{"formula": "aqueous Si–N cleavage in a silicon nitride cluster model (ring Si(OH)2NH(SiH2NH)2, site Si(OH)2-NH, etchant H3PO4)", "case": "with 3 extra explicit water molecules and 1 M etchant, via an associative route", "xc": "r²SCAN-D4/SMD//B3LYP-D4", "remark": "this method missed its lab check", "Gibbs energy of the third transition state relative to the separated reactants (Si-N breaks, 25 °C) [kJ/mol]": 15.3, "Gibbs energy of the product complex relative to the separated reactants (25 °C) [kJ/mol]": -55.2}
{"formula": "α-cristobalite SiO2(101) surface with 4.9 single silanol groups per nm²", "case": "C atom (bonded to H and 3 C; one of 3 alike) of intact adsorbed Al(iBu)3, adsorbed at a surface density of 0.61 × 10¹⁴ per cm²", "xc": "PBEsol ΔSCF on r²SCAN+rVV10 geometries", "remark": "its lab check passed, but had no case like this", "core-level C 1s binding energy (from the vacuum level of the adsorbate-free surface, calibrated to one measured line) [eV]": 289.78}
{"formula": "pristine Ru(0001)", "case": "reaction Ru(tmm)(CO)3 → Ru(tmm)(CO)2* + CO* (Ru(tmm)(CO)3 = tricarbonyl(trimethylenemethane)ruthenium) at a full inhibitor layer of pyridine (bound by pyridine → pyridine*; 2.5 per nm²), surface cell area 1.57 nm², p = 10 Pa", "xc": "transition-state theory on optB88-vdW//r²SCAN+rVV10", "remark": "not checked against measurements; from a constrained structure, not a true saddle; the inhibitors move aside, over an unknown barrier; the top may be a constrained point on the way into the layer; with estimated vibrations", "log10 of the rate constant of the reaction from the adsorbed state in s⁻¹ (250 °C)": -0.8}
{"formula": "hydroxylated monoclinic ZrO2(-111), with 4.5 bridging OH per nm²", "case": "reaction C2H3O2* + H2O → AcOH + OH* at a full inhibitor layer of acetic acid (bound by AcOH + OH* → C2H3O2* + H2O; 4.5 per nm²), 1.33 nm² cell", "xc": "optB88-vdW//r²SCAN+rVV10", "remark": "r2SCAN+rVV10 missed its lab check on layers' densities and losses", "reaction energy (from the separated reactants to the adsorbed products) [eV]": 0.11, "reaction energy (from the separated reactants to the separated products) [eV]": 1.14, "desorption energy of the gaseous product [eV]": 1.03}
{"formula": "I2 adsorbed on bare Cu(111)", "case": "coverage 1.14 per nm², reacted: split into 2 × I (on Cu), 1 I-I bond opened", "xc": "r²SCAN+rVV10", "nonlocal dispersion term of the adsorption energy [eV]": -0.48}
{"formula": "gaseous CCl2I", "case": "name: dichloroiodomethyl radical", "xc": "ωB97M-V//ωB97X-D3(BJ)", "C 2p share of the extra electron's orbital in the relaxed anion [%]": 36, "Cl 3p share of the extra electron's orbital in the relaxed anion [%]": 22, "C 2s share of the extra electron's orbital in the relaxed anion [%]": 19, "I 5p share of the extra electron's orbital in the relaxed anion [%]": 19, "root-mean-square radius of the extra electron's orbital in the relaxed anion [Å]": 1.9}
{"formula": "interstitial O2 in a-InGaZnO4", "case": "at a site beside a void where it rests at charge 0 as a triplet O2 molecule, with O bonded to Zn at 2.47 Å, and O bonded to In at 2.52 Å, In at 2.59 Å", "xc": "HISS", "remark": "a learned potential made the glass; not checked against measurements, and a related check on crystals missed; one site in one model", "effective correlation energy U [eV]": 0.19}
{"formula": "HfF4(100) carrying one additional HfF4 formula unit", "case": "reaction HfH* + 3 F* → HfHF3(g) at the added Hf atom (originally bonded to 6 F), 1.52 nm² supercell", "xc": "rev-vdW-DF2//r²SCAN+rVV10", "remark": "not checked against measurements", "desorption energy of the etch product [eV]": 1.41}
{"formula": "double-layer α-In2Se3 with an AcBbA lower layer (4-fold side up) and a BcCaB upper layer (4-fold side down)", "case": "P = 0.5 GPa along the layer normal, ABC notation starting at the bottom, uppercase for anion sites", "xc": "optB86b-vdW", "remark": "not checked against measurements; a layer's own planes slip at some shifts, so it may keep its form only by symmetry; sensitive to the choice of valence shells", "interlayer spacing between the facing atomic planes [Å]": 2.929}
{"formula": "surface reaction hfac(ads) + H2O(ads) → Hhfac(ads) + OH(ads) on Ir(211)", "case": "Hhfac: hexafluoroacetylacetone (enol), hfac: hexafluoroacetylacetonate", "xc": "r²SCAN+rVV10//rev-vdW-DF2", "remark": "not checked against measurements", "reaction energy (each species adsorbed separately) [eV]": -0.43}
{"formula": "interstitial H in amorphous Ga-Zn oxide (Ga:Zn = 1:1)", "case": "mean over sites, Fermi level at the conduction band minimum, against ½H2", "xc": "DD-PBE0", "remark": "a learned potential made the glass; not checked against measurements; some of its traps are shallow in r2SCAN, and may ionise in a larger cell", "formation energy (charge -1) [eV]": -0.18}
{"formula": "perovskite polymorph of SrTiO3", "case": "(110) film at +2% biaxial strain, space group Cc, pseudocubic axes a ≤ b", "xc": "DFT (PBEsol)", "remark": "the same calculation in r2SCAN+rVV10 missed its lab check; the cell is polar, so this may be a frozen ferroelectric's response; r2SCAN+rVV10 missed a lab check of how strain shifts anatase's soft mode; omits the quantum motion that keeps real SrTiO3 non-polar", "soft-mode frequency along a [cm-1]": 98, "soft-mode frequency along b [cm-1]": 98, "soft-mode frequency along c [cm-1]": 50, "soft-mode share of the ionic permittivity along a": 0.15, "soft-mode share of the ionic permittivity along b": 0.15, "soft-mode share of the ionic permittivity along c": 0.32}
{"formula": "TaN-capped RuAl(110) in the CsCl structure, thin cap generated by melt-quench", "case": "layer with 44 atoms nm⁻², mean of 2 structures, cell cross-section 101 Å²", "xc": "PBEsol + Boltzmann transport", "remark": "the same calculation in r2SCAN missed its lab check on pure metals; a learned potential made the layer", "diffuseness 1 - p of electron scattering (share of drift momentum lost, 0 if specular)": 0.666, "added resistivity times thickness per surface of a thick film (averaged over current directions) [μΩ cm nm]": 7.24, "added resistivity times thickness per surface of a thick film (current along [001]) [μΩ cm nm]": 3.35, "added resistivity times thickness per surface of a thick film (current along [1-10]) [μΩ cm nm]": 11.13}
{"formula": "carbon-doped oxide (SiCOH) with two CH3 for every three Si (amorphous Si27C18O45H54 model)", "case": "reaction Si-O + CH3OH → Si-OCH3 + H-O of one molecule with one Si-O bond, one 1.63 Å bond screened for low saddle-point and product energies, nearest neighbours 4 O for the attacked Si and 2 Si for the leaving O, whose bond angle is 126°", "xc": "rev-vdW-DF2 on r²SCAN+rVV10 geometries", "remark": "the same calculation in r2SCAN+rVV10 missed its lab check on reaction energies; the glass is a bond-switching model", "reaction energy (from the free gas and the empty glass, negative if favourable) [eV]": -0.48}
{"formula": "gas-phase reaction MoOF4 + Si(OH)(OSiH3)3 → Mo(OSi(OSiH3)3)(OH)F4", "case": "second reactant: a molecular model of a lone silanol; surface modeled: silica", "xc": "PW6B95-D3(BJ)//ωB97X-D3(BJ)", "remark": "not checked against measurements", "reaction enthalpy at 298 K [kJ/mol]": 2.0}
{"formula": "[Co(C6H6O7)(H2O)3](aq)", "case": "octahedral, quartet, ligand bound by 1 alcohol OH and 2 carboxyl O, protonated at carboxyl O and coordinated alcohol O; ligand, in any protonation state: citrate", "xc": "B3LYP-D4/C-PCM with no outer waters", "O-H bond length of the most positive H [Å]": 0.978, "zero-point energy [kJ/mol]": 534.1, "coordination number of Co": 6}